SCAN+rVV10 gives a S substitutional on N in δ′-Ti2N (site fraction 1/10) a D(E) averaged from about 0.4 eV below to about 0.4 eV above EF of 0.484 states/eV per atom.

DFT-HSE06 gives Rb4RhO5 in I4 a calculated largest spacing between adjacent energy levels near the Fermi level of 1.975 eV, a calculated HOMO-LUMO energy gap ΔEHL of 1.975 eV and a maximum spin magnetic moment on a single atom of 1.300 Bohr magnetons.

DFT-PBEsol predicts that a neutral Ca-on-Ag antisite (site 2 of 5) in Ca2Ag7Al3 in P2/m (24-atom cell) has a D(E) averaged from about 0.4 eV below to about 0.4 eV above EF of 0.401 states/eV per atom.

DFT-PBEsol predicts that the LaTaN2O (010) surface in Pbcm (t_film = 8.4 Å) has an ionisation energy of 5.2 eV.

MACE-MPA-0 (machine-learned potential) gives Sr4Pb4SiGe3 in Pm a bulk modulus K of 37 GPa.

DFT-r2SCAN gives Zn substituting for Pd (site 1 of 4) in YNb2Pd9 in I4/mmm (1 in 18) a lattice parameter a of 3.980 Å, a c lattice constant of 24.14 Å, an avg. dopant–NN distance (12 neighbors) of 2.885 Å and an atomic volume change ΔΩ/Ω0 of -0.291 %.

DFT-r2SCAN predicts that the Ta4Mo (100) surface in I4/m (t_film = 14.6 Å) has a D(E) averaged from about 0.2 eV below to about 0.2 eV above EF of 0.943 states/eV per atom.

DFT-PBEsol predicts that InSnBi in F-43m (remark: without LO-TO splitting) has an ω_max(Γ) of 94 cm^-1.

DFT-PBEsol gives the PdNi (001) surface in C2/m (t_film = 17.3 Å) a surface energy of 2.1 J/m2.

DFT-PBEsol predicts that a Ta substitutional on Sc in ScZnGaAl in Pmmm (site fraction 1/8) has a D(E) averaged from about 0.4 eV below to about 0.4 eV above EF of 0.305 states/eV per atom.

MS1 gives a nanosheet of MoSSe in R3m (4-layer) (remark: doubtful) an ionisation energy of 4.7 eV.

DFT-PBEsol gives Hg substituting for Al in CrAlF6 in P-31c (1 in 6) a total magnetic moment per cell of 17 Bohr magnetons and a maximum spin magnetic moment on a single atom of 2.311 Bohr magnetons.